Compound & Symmetry & observed & Method & Result \\
\hline
Ti$_2$Ni$_3$Cu$_3$ & R32 & - & phonons alone in r2SCAN, at 300 K & mean free path of electrons at 300 K in r2SCAN, with any correction for spin-orbit coupling 7.8 nm; phonon-limited resistivity at 300 K 31.56 μΩ cm \\
YHf$_2$N$_3$ & P$\bar{3}$m1 & - & the Boltzmann equation for a metal (on r2SCAN's electron-phonon coupling, with PBEsol's spin-orbit correction) & mean free path of electrons at 300 K in r2SCAN, with any correction for spin-orbit coupling 6.9 nm; phonon-limited resistivity at 300 K in r2SCAN, with any correction for spin-orbit coupling 15.62 μΩ cm; resistivity at 300 K of a square wire 8 nm wide in r2SCAN, with any correction for spin-orbit coupling 28.5 μΩ cm; Drude lifetime of the electrons at 300 K in r2SCAN, with any correction for spin-orbit coupling 6.8 fs; ratio of the highest to the lowest resistivity by direction in r2SCAN, with any correction for spin-orbit coupling 1.05; phonon-limited resistivity at 300 K along the best direction in r2SCAN, with any correction for spin-orbit coupling 15.11 μΩ cm \\
Hf$_5$Zr$_2$N$_2$ & C2/m & - & the Boltzmann equation for a metal (on r2SCAN's electron-phonon coupling, with PBEsol's spin-orbit correction) & mean free path of electrons at 300 K in r2SCAN, with any correction for spin-orbit coupling 1.5 nm; phonon-limited resistivity at 300 K 153.18 μΩ cm; resistivity at 300 K of a square wire 8 nm wide in r2SCAN, with any correction for spin-orbit coupling 145.8 μΩ cm; Drude lifetime of the electrons at 300 K in r2SCAN, with any correction for spin-orbit coupling 5.7 fs; ratio of the highest to the lowest resistivity by direction in r2SCAN, with any correction for spin-orbit coupling 1.55; phonon-limited resistivity at 300 K along the best direction in r2SCAN, with any correction for spin-orbit coupling 126.86 μΩ cm \\
C40 TaGe$_2$ & - & - & the Boltzmann equation for a metal (on r2SCAN's electron-phonon coupling, with PBEsol's spin-orbit correction) & mean free path of electrons at 300 K in r2SCAN, with any correction for spin-orbit coupling 5.5 nm; phonon-limited resistivity at 300 K in r2SCAN, with any correction for spin-orbit coupling 43.52 μΩ cm; resistivity at 300 K of a square wire 8 nm wide in r2SCAN, with any correction for spin-orbit coupling 56.6 μΩ cm; Drude lifetime of the electrons at 300 K 7.8 fs; ratio of the highest to the lowest resistivity by direction in r2SCAN, with any correction for spin-orbit coupling 1.08; phonon-limited resistivity at 300 K along the best direction in r2SCAN, with any correction for spin-orbit coupling 41.33 μΩ cm \\
Sc$_3$Ni$_2$Zn$_9$ & Immm & - & phonons alone in r2SCAN, at 300 K & mean free path of electrons at 300 K in r2SCAN, with any correction for spin-orbit coupling 4.0 nm; phonon-limited resistivity at 300 K 37.49 μΩ cm \\
CaAu$_2$ & Imma & - & the Boltzmann equation for a metal (on r2SCAN's electron-phonon coupling, with PBEsol's spin-orbit correction) & mean free path of electrons at 300 K in r2SCAN, with any correction for spin-orbit coupling 12.0 nm; phonon-limited resistivity at 300 K in r2SCAN, with any correction for spin-orbit coupling 13.86 μΩ cm; resistivity at 300 K of a square wire 8 nm wide in r2SCAN, with any correction for spin-orbit coupling 22.3 μΩ cm; Drude lifetime of the electrons at 300 K in r2SCAN, with any correction for spin-orbit coupling 13.2 fs; ratio of the highest to the lowest resistivity by direction 1.90; phonon-limited resistivity at 300 K along the best direction 10.61 μΩ cm \\
Hf$_3$Pd$_4$Ge$_4$ & Immm & - & the Boltzmann equation for a metal (on r2SCAN's electron-phonon coupling, with PBEsol's spin-orbit correction) & mean free path of electrons at 300 K in r2SCAN, with any correction for spin-orbit coupling 9.4 nm; phonon-limited resistivity at 300 K 70.23 μΩ cm; resistivity at 300 K of a square wire 8 nm wide in r2SCAN, with any correction for spin-orbit coupling 78.2 μΩ cm; Drude lifetime of the electrons at 300 K in r2SCAN, with any correction for spin-orbit coupling 19.4 fs; ratio of the highest to the lowest resistivity by direction in r2SCAN, with any correction for spin-orbit coupling 3.89; phonon-limited resistivity at 300 K along the best direction in r2SCAN, with any correction for spin-orbit coupling 44.88 μΩ cm \\
Sc3Sb2Te & I4/mmm & - & the Boltzmann equation for a metal (on r2SCAN's electron-phonon coupling, with PBEsol's spin-orbit correction) & mean free path of electrons at 300 K in r2SCAN, with any correction for spin-orbit coupling 10.5 nm; phonon-limited resistivity at 300 K in r2SCAN, with any correction for spin-orbit coupling 22.93 μΩ cm; resistivity at 300 K of a square wire 8 nm wide in r2SCAN, with any correction for spin-orbit coupling 38.0 μΩ cm; Drude lifetime of the electrons at 300 K in r2SCAN, with any correction for spin-orbit coupling 16.1 fs; ratio of the highest to the lowest resistivity by direction in r2SCAN, with any correction for spin-orbit coupling 1.06; phonon-limited resistivity at 300 K along the best direction in r2SCAN, with any correction for spin-orbit coupling 22.10 μΩ cm \\
Sc$_4$GaO & Cmcm & - & phonons alone in r2SCAN, at 300 K & mean free path of electrons at 300 K in r2SCAN, with any correction for spin-orbit coupling 2.7 nm; phonon-limited resistivity at 300 K in r2SCAN, with any correction for spin-orbit coupling 99.39 μΩ cm \\
NbSiAs & P4/nmm & - & phonons alone in r2SCAN, at 300 K & mean free path of electrons at 300 K in r2SCAN, with any correction for spin-orbit coupling 13.4 nm; phonon-limited resistivity at 300 K in r2SCAN, with any correction for spin-orbit coupling 41.07 μΩ cm \\
alpha-ThSi2-type LaSi$_2$ & - & - & phonons alone in r2SCAN, at 300 K & mean free path of electrons at 300 K in r2SCAN, with any correction for spin-orbit coupling 7.1 nm; phonon-limited resistivity at 300 K in r2SCAN, with any correction for spin-orbit coupling 22.27 μΩ cm \\
CaCoSiN & P4/nmm & - & phonons alone in r2SCAN, at 300 K & mean free path of electrons at 300 K in r2SCAN, with any correction for spin-orbit coupling 11.4 nm; phonon-limited resistivity at 300 K 55.10 μΩ cm \\
LaCdGa & C2/m & - & phonons alone in r2SCAN, at 300 K & mean free path of electrons at 300 K in r2SCAN, with any correction for spin-orbit coupling 4.8 nm; phonon-limited resistivity at 300 K in r2SCAN, with any correction for spin-orbit coupling 83.25 μΩ cm \\
CaPtIn2 & Cmcm & - & the Boltzmann equation for a metal (on r2SCAN's electron-phonon coupling, with PBEsol's spin-orbit correction) & mean free path of electrons at 300 K in r2SCAN, with any correction for spin-orbit coupling 10.5 nm; phonon-limited resistivity at 300 K in r2SCAN, with any correction for spin-orbit coupling 17.18 μΩ cm; resistivity at 300 K of a square wire 8 nm wide in r2SCAN, with any correction for spin-orbit coupling 28.8 μΩ cm; Drude lifetime of the electrons at 300 K 13.7 fs; ratio of the highest to the lowest resistivity by direction in r2SCAN, with any correction for spin-orbit coupling 2.06; phonon-limited resistivity at 300 K along the best direction in r2SCAN, with any correction for spin-orbit coupling 13.43 μΩ cm \\
Zr$_2$Be$_2$Tl & Cmmm & - & the Boltzmann equation for a metal (on r2SCAN's electron-phonon coupling, with PBEsol's spin-orbit correction) & mean free path of electrons at 300 K in r2SCAN, with any correction for spin-orbit coupling 6.0 nm; phonon-limited resistivity at 300 K in r2SCAN, with any correction for spin-orbit coupling 34.75 μΩ cm; resistivity at 300 K of a square wire 8 nm wide in r2SCAN, with any correction for spin-orbit coupling 32.3 μΩ cm; Drude lifetime of the electrons at 300 K in r2SCAN, with any correction for spin-orbit coupling 13.0 fs; ratio of the highest to the lowest resistivity by direction 2.56; phonon-limited resistivity at 300 K along the best direction 24.77 μΩ cm \\
CrB-type VB & - & resistivity = 35 μΩ cm (293 K) & phonons alone in r2SCAN, at 300 K & mean free path of electrons at 300 K in r2SCAN, with any correction for spin-orbit coupling 14.6 nm; phonon-limited resistivity at 300 K 10.06 μΩ cm \\